{"compound": "orthorhombic Cu4La3P4", "space_group": "No. 71", "method": "r2SCAN", "electrons per atom (filled shells, P 3p)": 3.8, "band centre from the Fermi level (filled shells, P 3p) [eV]": -4.19}